Task: estimate the r2SCAN result for Sc$_{6}$RuSb$_{2}$ (P$\bar{6}$2m).
Answer: enthalpy of formation -0.76 eV/atom